{"compound": "orthorhombic PbSeS", "space_group": "Ima2", "method": "BEEF-vdW", "remark": "doubtful: the cell and its end members may not have kept one structure", "enthalpy of mixing ΔH_mix from the I4/mcm end members PbSe2 and PbS2 [meV/atom]": 15.47}